Simulation summary

[anisotropic Eliashberg theory in r2SCAN] LaNi3Si2 in P63/mmc: anisotropic Eliashberg T_c (r2SCAN) = 1.5 K
[r2SCAN] Zr6P2O in C2/m: r2SCAN electron-phonon resistivity at 300 K in the lowest-resistivity direction, including any SOC correction = 46.86 μΩ cm
[r2SCAN] cadmium tin phosphide chalcopyrite, (102) surface: specific surface energy = 0.7 J/m2
[r2SCAN, with independent particles] Ti4O3N in Pm-3m: extinction coefficient κ of the film at a wavelength of 248 nm = 0.35, n_film(248 nm) = 1.60
[HSE06] Na3Ti2Si2O8(PO4) in Cc: theoretical band-gap energy = 4.8 eV
[r2SCAN] MnFe5Al6 in C2/m: formation energy from the elements = -0.2 eV per atom
[r2SCAN] SrGe2O5 in Cmce: formation energy from the elements = -2.2 eV per atom
[r2SCAN+rVV10] TaNb4C4 in C2/m, (201) surface: electron work function = 3.6 eV
[r2SCAN] Ca2Cu15Zn2 in R-3m: G-modulus = 43 GPa, tensile modulus = 114 GPa
[r2SCAN] Bi3W2AsO12 in P1: bulk elastic modulus = 55 GPa
[r2SCAN+rVV10] La2H3O in Pn-3m, (111) surface: electron work function = 2.4 eV
[the RPA on formation and cohesion (on r2SCAN's orbitals)] Ca2BiScO6 in P21/c: E_f (RPA) = -2.69 eV per atom, atomisation energy per atom within the random phase approximation (RPA) = 5.12 eV per atom